{"formula": "Cu4BP", "sg": "P4/mmm, No. 123", "xc": "SCAN", "density of states within about 0.2 eV of the Fermi energy [states/eV per atom]": 0.389}
{"formula": "SrCa2LaIr", "sg": "P4/mmm", "xc": "LDA", "density of states within about 0.2 eV of the Fermi energy [states/eV per atom]": 0.712}
{"formula": "NbRuMo2", "sg": "F-43m, No. 216", "xc": "HSE06", "density of states within about 0.2 eV of the Fermi energy [states/eV per atom]": 0.711, "Hill-averaged shear modulus GH [GPa]": 115.1, "E_Hill [GPa]": 303.0, "c11 [GPa]": 458.3, "c12 [GPa]": 183.7, "c44 [GPa]": 102.3}
{"formula": "Pd3InSnBi", "sg": "R3", "xc": "PBEsol", "density of states within about 0.2 eV of the Fermi energy [states/eV per atom]": 0.396, "Hill-averaged shear modulus GH [GPa]": 14.94, "E_Hill [GPa]": 42.78, "c11 [GPa]": 107.2, "c12 [GPa]": 91.80, "c13 [GPa]": 106.6}
{"formula": "WMoO4", "sg": "Cmmm, No. 65", "case": "-2.25% uniaxial strain along [001]", "xc": "r2SCAN-L", "density of states within about 0.2 eV of the Fermi energy [states/eV per atom]": 0.278, "uniaxial stress (+ tensile, − compressive) [GPa]": -9.767}
{"formula": "Co2PtNi", "sg": "I4/mmm, No. 139", "case": "-3% biaxial strain in the (100) plane", "xc": "AM05", "density of states within about 0.2 eV of the Fermi energy [states/eV per atom]": 1.223, "avg. Fermi velocity vF [10⁵ m/s]": 2.766, "degree of spin polarisation around EF [%]": -73.15, "maximum spin magnetic moment on a single atom [μ_B]": 1.758}
{"formula": "A15 V3Pt", "sg": "Pm-3n, No. 223", "case": "+1.5% uniaxial strain along [110]", "xc": "WC", "density of states within about 0.2 eV of the Fermi energy [states/eV per atom]": 1.457}
{"formula": "AgB", "sg": "I4/mmm, No. 139", "xc": "TPSS", "density of states within about 0.2 eV of the Fermi energy [states/eV per atom]": 0.274, "avg. Fermi velocity vF [10⁵ m/s]": 8.522}
{"formula": "V3Al", "sg": "P4/mmm, No. 123", "xc": "r2SCAN+SOC", "density of states within about 0.2 eV of the Fermi energy [states/eV per atom]": 0.696, "avg. Fermi velocity vF [10⁵ m/s]": 3.005}
{"formula": "Ba2PtZnN", "sg": "P4/mmm, No. 123", "xc": "HSE06", "density of states within about 0.2 eV of the Fermi energy [states/eV per atom]": 0.543}
{"formula": "MoV2TaC4", "sg": "R3m, No. 160", "xc": "r2SCAN", "density of states within about 0.2 eV of the Fermi energy [states/eV per atom]": 0.419}
{"formula": "Sc4Bi2AsTe", "sg": "Cmmm, No. 65", "xc": "HISS", "density of states within about 0.2 eV of the Fermi energy [states/eV per atom]": 0.298}